Computed values

Q: What does binary-encounter-Bethe (BEB) theory on Hartree-Fock orbitals with an ωB97M-V threshold give for gaseous Mo(acac) (name: (acetylacetonato)molybdenum) (remark: not checked against measurements; Hartree-Fock's electronic state may differ from DFT's; a ground state's spin is unsure)?
A: The electron-impact total ionization cross section (TICS) at 50 eV is 17.7 Å², the electron-impact total ionization cross section (TICS) at 70 eV is 18.8 Å², the electron-impact total ionization cross section (TICS) at 100 eV is 18.5 Å², the electron-impact total ionization cross section (TICS) at 200 eV is 15.0 Å², the electron-impact total ionization cross section (TICS) at 500 eV is 8.97 Å² and the electron-impact total ionization cross section (TICS) at 1000 eV is 5.49 Å².

Q: What does binary-encounter-Bethe (BEB) theory on Hartree-Fock orbitals with an ωB97M-V threshold give for gaseous Ir(NMe2)2 (name: bis(dimethylamido)iridium) (remark: not checked against measurements; its ionization threshold is unsure; Hartree-Fock's electronic state may differ from DFT's)?
A: The electron-impact total ionization cross section (TICS) at 50 eV is 20.4 Å², the electron-impact total ionization cross section (TICS) at 70 eV is 21.6 Å², the electron-impact total ionization cross section (TICS) at 100 eV is 21.1 Å², the electron-impact total ionization cross section (TICS) at 200 eV is 16.9 Å², the electron-impact total ionization cross section (TICS) at 500 eV is 10.0 Å² and the electron-impact total ionization cross section (TICS) at 1000 eV is 6.09 Å².

Task: estimate the binary-encounter-Bethe (BEB) theory on Hartree-Fock orbitals with an ωB97M-V threshold result for gaseous HfS (name: hafnium monosulfide) (remark: not checked against measurements; Hartree-Fock's electronic state may differ from DFT's).
Answer: electron-impact total ionization cross section (TICS) at 50 eV 10.2 Å², electron-impact total ionization cross section (TICS) at 70 eV 9.87 Å², electron-impact total ionization cross section (TICS) at 100 eV 8.96 Å², electron-impact total ionization cross section (TICS) at 200 eV 6.52 Å², electron-impact total ionization cross section (TICS) at 500 eV 3.60 Å² and electron-impact total ionization cross section (TICS) at 1000 eV 2.13 Å²

Q: What does binary-encounter-Bethe (BEB) theory on Hartree-Fock orbitals with an ωB97M-V threshold give for gaseous BH2(NMe3) (name: dihydrido(trimethylamine)boron) (remark: not checked against measurements)?
A: The electron-impact total ionization cross section (TICS) at 50 eV is 13.0 Å², the electron-impact total ionization cross section (TICS) at 70 eV is 13.6 Å², the electron-impact total ionization cross section (TICS) at 100 eV is 13.1 Å², the electron-impact total ionization cross section (TICS) at 200 eV is 10.2 Å², the electron-impact total ionization cross section (TICS) at 500 eV is 5.95 Å² and the electron-impact total ionization cross section (TICS) at 1000 eV is 3.59 Å².

Task: estimate the binary-encounter-Bethe (BEB) theory on Hartree-Fock orbitals with an ωB97M-V threshold result for gaseous VMe (name: methylvanadium) (remark: not checked against measurements; Hartree-Fock's electronic state may differ from DFT's).
Answer: electron-impact total ionization cross section (TICS) at 50 eV 7.50 Å², electron-impact total ionization cross section (TICS) at 70 eV 7.60 Å², electron-impact total ionization cross section (TICS) at 100 eV 7.24 Å², electron-impact total ionization cross section (TICS) at 200 eV 5.69 Å², electron-impact total ionization cross section (TICS) at 500 eV 3.37 Å² and electron-impact total ionization cross section (TICS) at 1000 eV 2.06 Å²

Task: estimate the binary-encounter-Bethe (BEB) theory on Hartree-Fock orbitals with an ωB97M-V threshold result for gaseous NbO (name: niobium monoxide) (remark: not checked against measurements; Hartree-Fock's electronic state may differ from DFT's).
Answer: electron-impact total ionization cross section (TICS) at 50 eV 6.71 Å², electron-impact total ionization cross section (TICS) at 70 eV 6.87 Å², electron-impact total ionization cross section (TICS) at 100 eV 6.60 Å², electron-impact total ionization cross section (TICS) at 200 eV 5.26 Å², electron-impact total ionization cross section (TICS) at 500 eV 3.13 Å² and electron-impact total ionization cross section (TICS) at 1000 eV 1.91 Å²

Q: What does binary-encounter-Bethe (BEB) theory on Hartree-Fock orbitals with an ωB97M-V threshold give for gaseous GeH3(NiPr2) (name: (diisopropylamino)germane) (remark: not checked against measurements)?
A: The electron-impact total ionization cross section (TICS) at 50 eV is 21.1 Å², the electron-impact total ionization cross section (TICS) at 70 eV is 22.4 Å², the electron-impact total ionization cross section (TICS) at 100 eV is 21.7 Å², the electron-impact total ionization cross section (TICS) at 200 eV is 17.1 Å², the electron-impact total ionization cross section (TICS) at 500 eV is 9.90 Å² and the electron-impact total ionization cross section (TICS) at 1000 eV is 5.98 Å².

Q: What does binary-encounter-Bethe (BEB) theory on Hartree-Fock orbitals with an ωB97M-V threshold give for gaseous SiH2(OtBu) (name: (tert-butoxo)dihydridosilicon) (remark: not checked against measurements)?
A: The electron-impact total ionization cross section (TICS) at 50 eV is 14.5 Å², the electron-impact total ionization cross section (TICS) at 70 eV is 15.4 Å², the electron-impact total ionization cross section (TICS) at 100 eV is 15.1 Å², the electron-impact total ionization cross section (TICS) at 200 eV is 12.0 Å², the electron-impact total ionization cross section (TICS) at 500 eV is 7.02 Å² and the electron-impact total ionization cross section (TICS) at 1000 eV is 4.25 Å².

Task: estimate the binary-encounter-Bethe (BEB) theory on Hartree-Fock orbitals with an ωB97M-V threshold result for gaseous TiCpBr2 (name: dibromo(cyclopentadienyl)titanium) (remark: not checked against measurements; Hartree-Fock's electronic state may differ from DFT's).
Answer: electron-impact total ionization cross section (TICS) at 50 eV 20.7 Å², electron-impact total ionization cross section (TICS) at 70 eV 21.5 Å², electron-impact total ionization cross section (TICS) at 100 eV 20.6 Å², electron-impact total ionization cross section (TICS) at 200 eV 16.0 Å², electron-impact total ionization cross section (TICS) at 500 eV 9.28 Å² and electron-impact total ionization cross section (TICS) at 1000 eV 5.60 Å²

Task: estimate the binary-encounter-Bethe (BEB) theory on Hartree-Fock orbitals with an ωB97M-V threshold result for gaseous Mo(allyl)2 (name: bis(allyl)molybdenum) (remark: not checked against measurements; Hartree-Fock's electronic state may differ from DFT's; a ground state's spin is unsure).
Answer: electron-impact total ionization cross section (TICS) at 50 eV 20.2 Å², electron-impact total ionization cross section (TICS) at 70 eV 21.1 Å², electron-impact total ionization cross section (TICS) at 100 eV 20.3 Å², electron-impact total ionization cross section (TICS) at 200 eV 15.9 Å², electron-impact total ionization cross section (TICS) at 500 eV 9.28 Å² and electron-impact total ionization cross section (TICS) at 1000 eV 5.61 Å²

Task: estimate the binary-encounter-Bethe (BEB) theory on Hartree-Fock orbitals with an ωB97M-V threshold result for gaseous BaMe2 (name: dimethylbarium) (remark: not checked against measurements; too low, as an outer core shell is left out).
Answer: electron-impact total ionization cross section (TICS) at 50 eV 13.2 Å², electron-impact total ionization cross section (TICS) at 70 eV 12.9 Å², electron-impact total ionization cross section (TICS) at 100 eV 11.8 Å², electron-impact total ionization cross section (TICS) at 200 eV 8.62 Å², electron-impact total ionization cross section (TICS) at 500 eV 4.75 Å² and electron-impact total ionization cross section (TICS) at 1000 eV 2.80 Å²

Task: estimate the binary-encounter-Bethe (BEB) theory on Hartree-Fock orbitals with an ωB97M-V threshold result for gaseous VBr (name: vanadium monobromide) (remark: not checked against measurements; its ionization threshold is unsure; Hartree-Fock's electronic state may differ from DFT's).
Answer: electron-impact total ionization cross section (TICS) at 50 eV 8.44 Å², electron-impact total ionization cross section (TICS) at 70 eV 8.38 Å², electron-impact total ionization cross section (TICS) at 100 eV 7.81 Å², electron-impact total ionization cross section (TICS) at 200 eV 5.95 Å², electron-impact total ionization cross section (TICS) at 500 eV 3.44 Å² and electron-impact total ionization cross section (TICS) at 1000 eV 2.08 Å²

Q: What does binary-encounter-Bethe (BEB) theory on Hartree-Fock orbitals with an ωB97M-V threshold give for gaseous Ru(acac)2(CO) (name: bis(acetylacetonato)(carbonyl)ruthenium) (remark: not checked against measurements; Hartree-Fock's electronic state may differ from DFT's)?
A: The electron-impact total ionization cross section (TICS) at 50 eV is 31.6 Å², the electron-impact total ionization cross section (TICS) at 70 eV is 34.6 Å², the electron-impact total ionization cross section (TICS) at 100 eV is 34.7 Å², the electron-impact total ionization cross section (TICS) at 200 eV is 28.8 Å², the electron-impact total ionization cross section (TICS) at 500 eV is 17.5 Å² and the electron-impact total ionization cross section (TICS) at 1000 eV is 10.8 Å².

Q: What does binary-encounter-Bethe (BEB) theory on Hartree-Fock orbitals with an ωB97M-V threshold give for gaseous VS (name: vanadium monosulfide) (remark: not checked against measurements; its ionization threshold is unsure; Hartree-Fock's electronic state may differ from DFT's)?
A: The electron-impact total ionization cross section (TICS) at 50 eV is 8.87 Å², the electron-impact total ionization cross section (TICS) at 70 eV is 8.71 Å², the electron-impact total ionization cross section (TICS) at 100 eV is 8.05 Å², the electron-impact total ionization cross section (TICS) at 200 eV is 6.08 Å², the electron-impact total ionization cross section (TICS) at 500 eV is 3.49 Å² and the electron-impact total ionization cross section (TICS) at 1000 eV is 2.11 Å².

Task: estimate the binary-encounter-Bethe (BEB) theory on Hartree-Fock orbitals with an ωB97M-V threshold result for gaseous HfCp2(OMe) (name: bis(cyclopentadienyl)(methoxo)hafnium) (remark: not checked against measurements; Hartree-Fock's electronic state may differ from DFT's).
Answer: electron-impact total ionization cross section (TICS) at 50 eV 29.1 Å², electron-impact total ionization cross section (TICS) at 70 eV 30.7 Å², electron-impact total ionization cross section (TICS) at 100 eV 29.8 Å², electron-impact total ionization cross section (TICS) at 200 eV 23.6 Å², electron-impact total ionization cross section (TICS) at 500 eV 13.9 Å² and electron-impact total ionization cross section (TICS) at 1000 eV 8.41 Å²

Task: estimate the binary-encounter-Bethe (BEB) theory on Hartree-Fock orbitals with an ωB97M-V threshold result for gaseous SiBr(OMe)2 (name: bromodimethoxosilicon) (remark: not checked against measurements).
Answer: electron-impact total ionization cross section (TICS) at 50 eV 13.8 Å², electron-impact total ionization cross section (TICS) at 70 eV 14.7 Å², electron-impact total ionization cross section (TICS) at 100 eV 14.4 Å², electron-impact total ionization cross section (TICS) at 200 eV 11.5 Å², electron-impact total ionization cross section (TICS) at 500 eV 6.80 Å² and electron-impact total ionization cross section (TICS) at 1000 eV 4.13 Å²

Task: estimate the binary-encounter-Bethe (BEB) theory on Hartree-Fock orbitals with an ωB97M-V threshold result for gaseous Zr(OtBu) (name: (tert-butoxo)zirconium) (remark: not checked against measurements; Hartree-Fock's electronic state may differ from DFT's).
Answer: electron-impact total ionization cross section (TICS) at 50 eV 16.9 Å², electron-impact total ionization cross section (TICS) at 70 eV 17.5 Å², electron-impact total ionization cross section (TICS) at 100 eV 16.8 Å², electron-impact total ionization cross section (TICS) at 200 eV 13.1 Å², electron-impact total ionization cross section (TICS) at 500 eV 7.68 Å² and electron-impact total ionization cross section (TICS) at 1000 eV 4.65 Å²

Task: estimate the binary-encounter-Bethe (BEB) theory on Hartree-Fock orbitals with an ωB97M-V threshold result for gaseous SiMe2(NMe2) (name: (dimethylamido)dimethylsilicon) (remark: not checked against measurements).
Answer: electron-impact total ionization cross section (TICS) at 50 eV 16.3 Å², electron-impact total ionization cross section (TICS) at 70 eV 17.1 Å², electron-impact total ionization cross section (TICS) at 100 eV 16.5 Å², electron-impact total ionization cross section (TICS) at 200 eV 12.9 Å², electron-impact total ionization cross section (TICS) at 500 eV 7.44 Å² and electron-impact total ionization cross section (TICS) at 1000 eV 4.48 Å²

Task: estimate the binary-encounter-Bethe (BEB) theory on Hartree-Fock orbitals with an ωB97M-V threshold result for gaseous MoEtCl (name: chloro(ethyl)molybdenum) (remark: not checked against measurements; Hartree-Fock's electronic state may differ from DFT's).
Answer: electron-impact total ionization cross section (TICS) at 50 eV 13.5 Å², electron-impact total ionization cross section (TICS) at 70 eV 14.1 Å², electron-impact total ionization cross section (TICS) at 100 eV 13.6 Å², electron-impact total ionization cross section (TICS) at 200 eV 10.6 Å², electron-impact total ionization cross section (TICS) at 500 eV 6.20 Å² and electron-impact total ionization cross section (TICS) at 1000 eV 3.74 Å²

Q: What does binary-encounter-Bethe (BEB) theory on Hartree-Fock orbitals with an ωB97M-V threshold give for gaseous SiMe3(NEtMe) (name: (ethylmethylamino)trimethylsilane) (remark: not checked against measurements)?
A: The electron-impact total ionization cross section (TICS) at 50 eV is 20.9 Å², the electron-impact total ionization cross section (TICS) at 70 eV is 22.2 Å², the electron-impact total ionization cross section (TICS) at 100 eV is 21.6 Å², the electron-impact total ionization cross section (TICS) at 200 eV is 17.0 Å², the electron-impact total ionization cross section (TICS) at 500 eV is 9.87 Å² and the electron-impact total ionization cross section (TICS) at 1000 eV is 5.96 Å².

Q: What does binary-encounter-Bethe (BEB) theory on Hartree-Fock orbitals with an ωB97M-V threshold give for gaseous Zn(OH)(iPr-amd) (name: (N,N'-diisopropylacetamidinato)(hydroxo)zinc) (remark: not checked against measurements)?
A: The electron-impact total ionization cross section (TICS) at 50 eV is 25.3 Å², the electron-impact total ionization cross section (TICS) at 70 eV is 27.5 Å², the electron-impact total ionization cross section (TICS) at 100 eV is 27.4 Å², the electron-impact total ionization cross section (TICS) at 200 eV is 22.6 Å², the electron-impact total ionization cross section (TICS) at 500 eV is 13.8 Å² and the electron-impact total ionization cross section (TICS) at 1000 eV is 8.54 Å².

Task: estimate the binary-encounter-Bethe (BEB) theory on Hartree-Fock orbitals with an ωB97M-V threshold result for gaseous HfCp(NMe2) (name: (cyclopentadienyl)(dimethylamido)hafnium) (remark: not checked against measurements; Hartree-Fock's electronic state may differ from DFT's; spin-contaminated).
Answer: electron-impact total ionization cross section (TICS) at 50 eV 23.6 Å², electron-impact total ionization cross section (TICS) at 70 eV 24.5 Å², electron-impact total ionization cross section (TICS) at 100 eV 23.5 Å², electron-impact total ionization cross section (TICS) at 200 eV 18.3 Å², electron-impact total ionization cross section (TICS) at 500 eV 10.6 Å² and electron-impact total ionization cross section (TICS) at 1000 eV 6.43 Å²

Task: estimate the binary-encounter-Bethe (BEB) theory on Hartree-Fock orbitals with an ωB97M-V threshold result for gaseous VH (name: vanadium monohydride) (remark: not checked against measurements; Hartree-Fock's electronic state may differ from DFT's).
Answer: electron-impact total ionization cross section (TICS) at 50 eV 5.09 Å², electron-impact total ionization cross section (TICS) at 70 eV 4.97 Å², electron-impact total ionization cross section (TICS) at 100 eV 4.63 Å², electron-impact total ionization cross section (TICS) at 200 eV 3.58 Å², electron-impact total ionization cross section (TICS) at 500 eV 2.12 Å² and electron-impact total ionization cross section (TICS) at 1000 eV 1.30 Å²

Q: What does binary-encounter-Bethe (BEB) theory on Hartree-Fock orbitals with an ωB97M-V threshold give for gaseous ScCl (name: scandium monochloride) (remark: not checked against measurements; its ionization threshold is unsure; Hartree-Fock's electronic state may differ from DFT's; a ground state's spin is unsure; spin-contaminated)?
A: The electron-impact total ionization cross section (TICS) at 50 eV is 7.89 Å², the electron-impact total ionization cross section (TICS) at 70 eV is 7.82 Å², the electron-impact total ionization cross section (TICS) at 100 eV is 7.28 Å², the electron-impact total ionization cross section (TICS) at 200 eV is 5.51 Å², the electron-impact total ionization cross section (TICS) at 500 eV is 3.15 Å² and the electron-impact total ionization cross section (TICS) at 1000 eV is 1.89 Å².

Q: What does binary-encounter-Bethe (BEB) theory on Hartree-Fock orbitals with an ωB97M-V threshold give for gaseous Sn(vinyl)3 (name: trivinyltin) (remark: not checked against measurements)?
A: The electron-impact total ionization cross section (TICS) at 50 eV is 18.2 Å², the electron-impact total ionization cross section (TICS) at 70 eV is 18.8 Å², the electron-impact total ionization cross section (TICS) at 100 eV is 17.9 Å², the electron-impact total ionization cross section (TICS) at 200 eV is 13.7 Å², the electron-impact total ionization cross section (TICS) at 500 eV is 7.86 Å² and the electron-impact total ionization cross section (TICS) at 1000 eV is 4.72 Å².

Q: What does binary-encounter-Bethe (BEB) theory on Hartree-Fock orbitals with an ωB97M-V threshold give for gaseous RhH(chd) (name: (1,3-cyclohexadiene)hydridorhodium) (remark: not checked against measurements; Hartree-Fock's electronic state may differ from DFT's)?
A: The electron-impact total ionization cross section (TICS) at 50 eV is 19.3 Å², the electron-impact total ionization cross section (TICS) at 70 eV is 20.4 Å², the electron-impact total ionization cross section (TICS) at 100 eV is 19.9 Å², the electron-impact total ionization cross section (TICS) at 200 eV is 15.9 Å², the electron-impact total ionization cross section (TICS) at 500 eV is 9.43 Å² and the electron-impact total ionization cross section (TICS) at 1000 eV is 5.74 Å².

Q: What does binary-encounter-Bethe (BEB) theory on Hartree-Fock orbitals with an ωB97M-V threshold give for gaseous Rh(allyl)(CO)2 (name: (allyl)dicarbonylrhodium) (remark: not checked against measurements; Hartree-Fock's electronic state may differ from DFT's)?
A: The electron-impact total ionization cross section (TICS) at 50 eV is 16.9 Å², the electron-impact total ionization cross section (TICS) at 70 eV is 18.2 Å², the electron-impact total ionization cross section (TICS) at 100 eV is 18.1 Å², the electron-impact total ionization cross section (TICS) at 200 eV is 15.0 Å², the electron-impact total ionization cross section (TICS) at 500 eV is 9.08 Å² and the electron-impact total ionization cross section (TICS) at 1000 eV is 5.59 Å².

Task: estimate the binary-encounter-Bethe (BEB) theory on Hartree-Fock orbitals with an ωB97M-V threshold result for gaseous Ni(C2Me2)(CO)3 (name: (2-butyne)tricarbonylnickel) (remark: not checked against measurements; its ionization threshold is unsure; Hartree-Fock's electronic state may differ from DFT's).
Answer: electron-impact total ionization cross section (TICS) at 50 eV 16.3 Å², electron-impact total ionization cross section (TICS) at 70 eV 18.5 Å², electron-impact total ionization cross section (TICS) at 100 eV 19.2 Å², electron-impact total ionization cross section (TICS) at 200 eV 16.9 Å², electron-impact total ionization cross section (TICS) at 500 eV 10.9 Å² and electron-impact total ionization cross section (TICS) at 1000 eV 6.89 Å²

Q: What does binary-encounter-Bethe (BEB) theory on Hartree-Fock orbitals with an ωB97M-V threshold give for gaseous In(PH3) (name: (phosphine)indium) (remark: not checked against measurements)?
A: The electron-impact total ionization cross section (TICS) at 50 eV is 10.5 Å², the electron-impact total ionization cross section (TICS) at 70 eV is 10.3 Å², the electron-impact total ionization cross section (TICS) at 100 eV is 9.47 Å², the electron-impact total ionization cross section (TICS) at 200 eV is 7.13 Å², the electron-impact total ionization cross section (TICS) at 500 eV is 4.13 Å² and the electron-impact total ionization cross section (TICS) at 1000 eV is 2.51 Å².

Task: estimate the binary-encounter-Bethe (BEB) theory on Hartree-Fock orbitals with an ωB97M-V threshold result for gaseous NbS2 (name: niobium disulfide) (remark: not checked against measurements; Hartree-Fock's electronic state may differ from DFT's).
Answer: electron-impact total ionization cross section (TICS) at 50 eV 13.2 Å², electron-impact total ionization cross section (TICS) at 70 eV 13.1 Å², electron-impact total ionization cross section (TICS) at 100 eV 12.2 Å², electron-impact total ionization cross section (TICS) at 200 eV 9.08 Å², electron-impact total ionization cross section (TICS) at 500 eV 5.10 Å² and electron-impact total ionization cross section (TICS) at 1000 eV 3.03 Å²

Task: estimate the binary-encounter-Bethe (BEB) theory on Hartree-Fock orbitals with an ωB97M-V threshold result for gaseous GeF (name: fluorogermylidyne radical) (remark: not checked against measurements).
Answer: electron-impact total ionization cross section (TICS) at 50 eV 4.32 Å², electron-impact total ionization cross section (TICS) at 70 eV 4.47 Å², electron-impact total ionization cross section (TICS) at 100 eV 4.30 Å², electron-impact total ionization cross section (TICS) at 200 eV 3.42 Å², electron-impact total ionization cross section (TICS) at 500 eV 2.04 Å² and electron-impact total ionization cross section (TICS) at 1000 eV 1.25 Å²

Q: What does binary-encounter-Bethe (BEB) theory on Hartree-Fock orbitals with an ωB97M-V threshold give for gaseous RhCp(cod) (name: (1,5-cyclooctadiene)(cyclopentadienyl)rhodium) (remark: not checked against measurements; Hartree-Fock's electronic state may differ from DFT's)?
A: The electron-impact total ionization cross section (TICS) at 50 eV is 33.4 Å², the electron-impact total ionization cross section (TICS) at 70 eV is 35.5 Å², the electron-impact total ionization cross section (TICS) at 100 eV is 34.6 Å², the electron-impact total ionization cross section (TICS) at 200 eV is 27.7 Å², the electron-impact total ionization cross section (TICS) at 500 eV is 16.3 Å² and the electron-impact total ionization cross section (TICS) at 1000 eV is 9.92 Å².